{"formula": "NbCoAl2", "sg": "P4/mmm", "xc": "DFT (r2SCAN)", "zz component of the Nb electric-field-gradient tensor in its principal axis system [×10²¹ V/m²]": 4.58, "quadrupole asymmetry parameter for niobium": 0.00, "magnitude of e²qQ/h at the Nb site [MHz]": 35.4, "Nb NQR frequency ν_NQR (highest line) [MHz]": 5.91, "zz component of the Co electric-field-gradient tensor in its principal axis system [×10²¹ V/m²]": 2.83, "quadrupole asymmetry parameter for cobalt": 0.00}
{"formula": "Ba2La2ZnW2O12", "sg": "R-3", "xc": "DFT (r2SCAN)", "E_form [eV/atom]": -2.98}
{"formula": "C28H24CoN4O10", "sg": "P-1, triclinic", "xc": "r²SCAN+rVV10", "E_form [eV/atom]": -0.23}
{"formula": "C18H10Cl2", "sg": "P-1, triclinic", "xc": "r²SCAN+rVV10", "Bader volume averaged over C sites [Å³]": 10.2, "Bader volume averaged over H sites [Å³]": 6.5, "Bader volume averaged over Cl sites [Å³]": 28.1}
{"formula": "YRh4Ag", "sg": "F-43m, cubic", "xc": "DFT (r2SCAN)", "smallest rhodium–rhodium separation d_min [angstrom]": 2.59, "nearest-neighbour bond length d(Rh–Ag) [angstrom]": 3.05, "nearest-neighbour bond length d(Y–Rh) [angstrom]": 3.06}
{"formula": "Ca2AlSi", "sg": "P21/m", "xc": "DFT (r2SCAN)", "zz component of the Al electric-field-gradient tensor in its principal axis system [×10²¹ V/m²]": -0.69, "quadrupole asymmetry parameter for aluminum": 0.51, "magnitude of e²qQ/h at the Al site [MHz]": 2.44, "Al NQR frequency ν_NQR (highest line) [MHz]": 0.701, "zz component of the Si electric-field-gradient tensor in its principal axis system [×10²¹ V/m²]": 0.75, "quadrupole asymmetry parameter for silicon": 0.22}
{"formula": "YGaSn2", "sg": "I4/mmm, tetragonal", "xc": "DFT (r2SCAN)", "elastic modulus c11 [GPa]": 97.0, "elastic modulus c12 [GPa]": 59.1, "elastic modulus c13 [GPa]": 39.3, "elastic modulus c33 [GPa]": 121, "elastic modulus c44 [GPa]": 42.2, "elastic modulus c66 [GPa]": 49.2}
{"formula": "Y2CoGe4", "sg": "Amm2, orthorhombic", "xc": "DFT (r2SCAN)", "E_form [eV/atom]": -0.65}
{"formula": "HfZn2Ga5", "sg": "C2/m, monoclinic", "xc": "DFT (r2SCAN)", "Hf 5d orbital occupancy per atom": 3.3, "normalized first moment of the occupied Hf 5d projected density of states about EF [eV]": -2.70, "Zn 3d orbital occupancy per atom": 10, "normalized first moment of the occupied Zn 3d projected density of states about EF [eV]": -7.70, "Ga 4s orbital occupancy per atom": 1.1, "normalized first moment of the occupied Ga 4s projected density of states about EF [eV]": -6.42}
{"formula": "LaRhIn", "sg": "P21/m", "xc": "DFT (r2SCAN)", "La 5d orbital occupancy per atom": 2.1, "normalized first moment of the occupied La 5d projected density of states about EF [eV]": -2.32, "La 4f orbital occupancy per atom": 0.2, "normalized first moment of the occupied La 4f projected density of states about EF [eV]": -1.61, "Rh 4d orbital occupancy per atom": 8.4, "normalized first moment of the occupied Rh 4d projected density of states about EF [eV]": -2.20}
{"formula": "hetaerolite (ZnMn2O4)", "xc": "DFT (r2SCAN)", "mean Mn spin moment together with the spin it induces in its surroundings [Bohr magnetons]": 3.93}
{"formula": "TaC2H6TeCl5", "sg": "Cmc21, orthorhombic", "xc": "r²SCAN+rVV10 shifted to the HSE06 gap", "long-wavelength limit of the optical refractive index n∞": 1.98, "high-frequency dielectric constant": 3.92, "index of refraction n for 589 nm light": 2.09, "optical birefringence (λ → ∞)": 0.043, "Δn at 589 nm": 0.063, "optical absorption edge at 1 μm⁻¹ (direct transitions only) [eV]": 2.81}
{"formula": "Ti4CoBi2", "sg": "I4/mcm, tetragonal", "xc": "DFT (r2SCAN)", "Fermi-level density of states g(EF) in the presence of SOC [per eV per atom]": 0.54}
{"formula": "SrGaF5", "sg": "I4/m, tetragonal", "xc": "hybrid DFT (HSE06)", "theoretical minimum vertical gap between the valence and conduction bands [eV]": 8.35, "theoretical fundamental gap including spin–orbit effects [eV]": 8.30}
{"formula": "NaEu(SO4)2", "sg": "P21/m, monoclinic", "case": "151Eu Mössbauer resonance", "xc": "DFT (r2SCAN)", "Eu isomer shift relative to EuF3 [mm/s]": 0.1}
{"formula": "Ba2BeNpS5", "sg": "Cmc21, orthorhombic", "xc": "r²SCAN+rVV10", "magnitude of the spin contribution to the neptunium magnetic moment in the presence of SOC [Bohr magnetons]": 2.73}
{"formula": "La2Rh12Si7", "sg": "P-6, hexagonal", "xc": "DFT (r2SCAN)", "La 5d orbital occupancy per atom": 2.2, "normalized first moment of the occupied La 5d projected density of states about EF [eV]": -3.00, "La 4f orbital occupancy per atom": 0.2, "normalized first moment of the occupied La 4f projected density of states about EF [eV]": -2.08, "Rh 4d orbital occupancy per atom": 8.4, "normalized first moment of the occupied Rh 4d projected density of states about EF [eV]": -2.88}
{"formula": "Ba6Te3SeS2", "sg": "C2/m, monoclinic", "xc": "r²SCAN+rVV10", "zz component of the Se electric-field-gradient tensor in its principal axis system [×10²¹ V/m²]": -1.89, "quadrupole asymmetry parameter for selenium": 0.04, "zz component of the S electric-field-gradient tensor in its principal axis system [×10²¹ V/m²]": -0.65, "quadrupole asymmetry parameter for sulfur": 0.04, "magnitude of e²qQ/h at the S site [MHz]": 1.09, "S NQR frequency ν_NQR (highest line) [MHz]": 0.547}
{"formula": "BiNbSe", "sg": "C2/m, monoclinic", "xc": "DFT (r2SCAN)", "Bi 6s orbital occupancy per atom": 1.8, "normalized first moment of the occupied Bi 6s projected density of states about EF [eV]": -11.15, "Bi 6p orbital occupancy per atom": 3.1, "normalized first moment of the occupied Bi 6p projected density of states about EF [eV]": -2.89, "Nb 4d orbital occupancy per atom": 4.3, "normalized first moment of the occupied Nb 4d projected density of states about EF [eV]": -2.55}
{"formula": "Sc4C2SbTe", "sg": "P-6m2, hexagonal", "xc": "DFT (r2SCAN)", "normalized first moment of the occupied Sb 5p projected density of states about EF [eV]": -3.01, "Te 5s orbital occupancy per atom": 1.7, "normalized first moment of the occupied Te 5s projected density of states about EF [eV]": -11.93, "Te 5p orbital occupancy per atom": 4.6, "normalized first moment of the occupied Te 5p projected density of states about EF [eV]": -3.57}
{"formula": "La6MnSn2S14", "sg": "P3, trigonal", "xc": "DFT (r2SCAN)", "hole eff. mass (ab plane) [mₑ]": 5.7, "c-axis hole mass mh,c [mₑ]": 5.9}
{"formula": "Ba2PdInO6", "sg": "Fm-3m, cubic", "xc": "DFT (r2SCAN)", "elastic shear modulus [GPa]": 77.2, "modulus of elasticity in tension [GPa]": 197, "Poisson's ratio ν": 0.27, "ρ [g/cm³]": 7.06, "K [GPa]": 144, "universal anisotropy index A^U": 0.06}
{"formula": "C9H8ClNO3", "sg": "P-1", "xc": "r²SCAN+rVV10 shifted to the HSE06 gap", "optical absorption edge at 1 μm⁻¹ (direct transitions only) [eV]": 4.25, "theoretical onset–gap separation (E_onset − E_gap) [eV]": 0.14, "optical absorption edge at 10 μm⁻¹ (direct transitions only) [eV]": 4.25, "linear absorption coefficient (direct transitions, 589 nm) [per μm]": 0.00, "photovoltaic efficiency limit of a 0.5 μm film from direct optical transitions [%]": 0.0}
{"formula": "Zr6MoIn5", "sg": "P2/m, monoclinic", "xc": "DFT (r2SCAN)", "Zr 4d projected DOS at the Fermi level (states/eV per Zr atom)": 1.04, "Mo 4d projected DOS at the Fermi level (states/eV per Mo atom)": 0.58, "In 5s projected DOS at the Fermi level (states/eV per In atom)": 0.020, "In 5p projected DOS at the Fermi level (states/eV per In atom)": 0.22}
{"formula": "Ba2Pd4GaGe3", "sg": "P-4m2", "xc": "DFT (r2SCAN)", "width of the photon-energy range with hyperbolic dispersion [eV]": 0.00, "mean ε2 over 800–2500 nm (interband only, no Drude term)": 40}
{"formula": "NaSr2Cd2Sb3", "sg": "Pnma", "xc": "r²SCAN+rVV10", "theoretical Eg^dir (with SOC) [eV]": 0.36}
{"formula": "Pt2MnGa", "sg": "I4/mmm, tetragonal", "xc": "DFT (r2SCAN)", "Bader volume averaged over Pt sites [Å³]": 18.7, "Bader volume averaged over Mn sites [Å³]": 9.9, "Bader volume averaged over Ga sites [Å³]": 11.2}
{"formula": "MgCu6Zn6", "sg": "Immm, orthorhombic", "xc": "DFT (r2SCAN)", "worst-axis resistivity scaling figure of merit ρ0 × λ [×10⁻¹⁶ Ω m²]": 11.2}
{"formula": "Sr3Ru2Sn7", "sg": "Cmmm", "xc": "DFT (r2SCAN)", "nearest-neighbour bond length d(Ru–Sn) [angstrom]": 2.59, "nearest-neighbour bond length d(Sr–Sn) [angstrom]": 3.38}
{"formula": "ordered LaSn0.25Si0.75", "sg": "Cm, monoclinic", "xc": "DFT (r2SCAN)", "bulk elastic modulus [GPa]": 64}
{"formula": "Ca3Ni2In3", "sg": "C2/m, monoclinic", "xc": "DFT (r2SCAN)", "E_form [eV/atom]": -0.41}
{"formula": "CoNi4Rh4", "sg": "I4/mmm", "xc": "DFT (r2SCAN)", "E_form [eV/atom]": 0.01}